Calculated properties

When the band of the rock of NH2 bonded to Si (the lower in wavenumber of 2 such; 2 modes per cell) at the reacting site after the step Ru(dmbd)(CO)3 → Ru(dmbd)(CO)2* + CO (dmbd = 2,3-dimethylbutadiene) on β-Si₃N₄(0001) with surface densities of 6.0 nm⁻² for NH₂ and 6.0 nm⁻² for NH (A_cell = 1.5 nm²) is calculated with r2SCAN+rVV10 (remark: the product may have lower forms), the share of the named motion in the band is 75 %.

We ran r2SCAN+rVV10 on the band of the bend of OH bonded to Si (mixed with the Si-O stretch of OH bonded to Si; motion of the slab's own bonds; 2 modes per cell) at the reacting site after the step O-Mo(NMe2)3* → O-MoH(NMe2)2* + MeN=CH2 (earlier: Mo(NMe2)4 binds at O-H and loses NMe2 as HNMe2) on Q³ α-cristobalite SiO₂(101) surface (4.9 SiOH nm⁻²) (A_cell = 1.6 nm²) (remark: the product may have lower forms) and found that its share of the named motion in the band is 49 %.

When the band of the Si-C stretch of CH3 bonded to Si (mixed with the rock of CH3 bonded to Si; 2 modes per cell) at the reacting site after the step O-H* + SiMe2(NMe2)2 → O-SiMe2(NMe2)* + HNMe2 on hydroxylated monoclinic HfO₂(-111) slab carrying 2.3 bridging and 2.3 terminal OH groups per square nanometer (A_cell = 1.3 nm²) is calculated with r2SCAN+rVV10 (remark: the product may have lower forms), the share of the named motion in the band is 58 %.